{"formula": "Hf4 In1 Mg1 Nb4", "sg": "Cmmm", "xc": "PET-OMat-S (machine-learned potential)", "G_VRH [GPa]": 42.21, "E_Hill [GPa]": 111.4, "Poisson's ratio from the Hill-averaged bulk and shear moduli": 0.319, "longitudinal sound velocity vl (polycrystalline) [km s⁻¹]": 4.001, "polycrystalline shear wave velocity [km s⁻¹]": 2.061, "Debye temperature ΘD from the average sound velocity [K]": 251.2}
{"formula": "Ag2 In2 Se1 Te3", "sg": "C2", "xc": "SevenNet-0 (machine-learned potential)", "G_VRH [GPa]": 8.84, "E_Hill [GPa]": 24.47, "maximum zone-centre vibrational frequency of the computational cell [1/cm]": 169.9, "mixing enthalpy with respect to I4̄2d AgInTe₂ and I4̄2d AgInSe₂ [meV atom⁻¹]": 4.150, "Poisson's ratio from the Hill-averaged bulk and shear moduli": 0.384, "longitudinal sound velocity vl (polycrystalline) [km s⁻¹]": 2.895}
{"formula": "Ca1 Cl6 Ge1 Na2", "sg": "R3", "xc": "PET-OMAD-S (machine-learned potential)", "G_VRH [GPa]": 9.95, "E_Hill [GPa]": 26.67, "elastic modulus C11 [GPa]": 39.60, "elastic modulus C12 [GPa]": 22.16, "elastic modulus C13 [GPa]": 22.53, "elastic modulus C33 [GPa]": 36.97}
{"formula": "Ga4PAs2Sb", "sg": "I-4", "xc": "SevenNet-0 (machine-learned potential)", "G_VRH [GPa]": 23.22, "E_Hill [GPa]": 61.14, "elastic modulus C11 [GPa]": 79.27, "elastic modulus C12 [GPa]": 43.04, "elastic modulus C13 [GPa]": 43.73, "elastic modulus C33 [GPa]": 80.67}
{"formula": "PdPt2Bi2", "sg": "R-3m", "xc": "PET-OMat-S (machine-learned potential)", "G_VRH [GPa]": 22.50, "E_Hill [GPa]": 63.12, "elastic modulus C11 [GPa]": 135.8, "elastic modulus C12 [GPa]": 106.9, "elastic modulus C13 [GPa]": 85.95, "elastic modulus C33 [GPa]": 142.4}
{"formula": "Cd1 O5 Sn2", "sg": "Cmcm", "xc": "GGA-PBEsol", "G_VRH [GPa]": 42.11, "E_Hill [GPa]": 115.1, "Poisson's ratio from the Hill-averaged bulk and shear moduli": 0.367, "longitudinal sound velocity vl (polycrystalline) [km s⁻¹]": 5.635, "polycrystalline shear wave velocity [km s⁻¹]": 2.582}
{"formula": "Cl1 Cs1 O6 Ti1", "sg": "P312", "xc": "GGA-PBEsol", "G_VRH [GPa]": 24.08, "E_Hill [GPa]": 63.95, "elastic modulus C11 [GPa]": 157.7, "elastic modulus C12 [GPa]": 93.83, "elastic modulus C13 [GPa]": 17.82}
{"formula": "Au1 Br1 O2 Sr2", "sg": "R3̄m", "xc": "SevenNet-l3i5 (machine-learned potential)", "G_VRH [GPa]": 15.88, "E_Hill [GPa]": 42.87, "elastic modulus C11 [GPa]": 76.94, "elastic modulus C12 [GPa]": 41.32, "elastic modulus C13 [GPa]": 29.07, "elastic modulus C33 [GPa]": 76.58}
{"formula": "Ba4 Ge1 P1", "sg": "P4/mmm", "xc": "MACE-MPA-0 (machine-learned potential)", "G_VRH [GPa]": 9.86, "E_Hill [GPa]": 26.49, "elastic modulus C11 [GPa]": 41.34, "elastic modulus C12 [GPa]": 28.63, "elastic modulus C13 [GPa]": 15.20, "elastic modulus C33 [GPa]": 53.13}
{"formula": "Br2 Cl1 F4 I1 Rb4", "sg": "Amm2", "xc": "SevenNet-l3i5 (machine-learned potential)", "G_VRH [GPa]": 5.80, "E_Hill [GPa]": 15.37, "Poisson's ratio from the Hill-averaged bulk and shear moduli": 0.326, "longitudinal sound velocity vl (polycrystalline) [km s⁻¹]": 2.528, "polycrystalline shear wave velocity [km s⁻¹]": 1.286, "Debye temperature ΘD from the average sound velocity [K]": 139.3}
{"formula": "Al1 Pt1 Y1", "sg": "P6̄2m", "xc": "PET-OMAD-S (machine-learned potential)", "G_VRH [GPa]": 34.52, "E_Hill [GPa]": 93.80, "elastic modulus C11 [GPa]": 147.4, "elastic modulus C12 [GPa]": 76.51, "elastic modulus C13 [GPa]": 102.6, "elastic modulus C33 [GPa]": 140.6}
{"formula": "O1 S5 Zn6", "sg": "Pm", "xc": "MACE-MPA-0 (machine-learned potential)", "G_VRH [GPa]": 30.84, "E_Hill [GPa]": 80.87, "maximum zone-centre vibrational frequency of the computational cell [1/cm]": 433.3, "mixing enthalpy with respect to R3m ZnO and R3m ZnS [meV atom⁻¹]": 54.39, "Poisson's ratio from the Hill-averaged bulk and shear moduli": 0.311, "longitudinal sound velocity vl (polycrystalline) [km s⁻¹]": 5.174}
{"formula": "Ag1 In1 S3 Zn1", "sg": "Cm", "xc": "GGA-PBEsol", "G_VRH [GPa]": 20.94, "E_Hill [GPa]": 56.94, "Poisson's ratio from the Hill-averaged bulk and shear moduli": 0.359, "longitudinal sound velocity vl (polycrystalline) [km s⁻¹]": 4.461, "polycrystalline shear wave velocity [km s⁻¹]": 2.091}
{"formula": "C2 Mo1 N2 Ti3", "sg": "Cmmm", "xc": "MACE-MPA-0 (machine-learned potential)", "G_VRH [GPa]": 187.7, "E_Hill [GPa]": 468.1, "Poisson's ratio from the Hill-averaged bulk and shear moduli": 0.247, "longitudinal sound velocity vl (polycrystalline) [km s⁻¹]": 9.549, "polycrystalline shear wave velocity [km s⁻¹]": 5.534, "Debye temperature ΘD from the average sound velocity [K]": 852.2}
{"formula": "Au1 C2 Nb4 Si1", "sg": "P6̄m2", "xc": "PET-MAD-S 1.6 (machine-learned potential)", "G_VRH [GPa]": 73.70, "E_Hill [GPa]": 196.2, "elastic modulus C11 [GPa]": 270.7, "elastic modulus C12 [GPa]": 111.1, "elastic modulus C13 [GPa]": 180.1, "elastic modulus C33 [GPa]": 286.9}
{"formula": "Ag3 Cu3 Pt2", "sg": "Fmmm", "xc": "PET-OMAD-S (machine-learned potential)", "G_VRH [GPa]": 50.79, "E_Hill [GPa]": 138.0, "maximum zone-centre vibrational frequency of the computational cell [1/cm]": 246.9, "Poisson's ratio from the Hill-averaged bulk and shear moduli": 0.358, "longitudinal sound velocity vl (polycrystalline) [km s⁻¹]": 4.184, "polycrystalline shear wave velocity [km s⁻¹]": 1.965}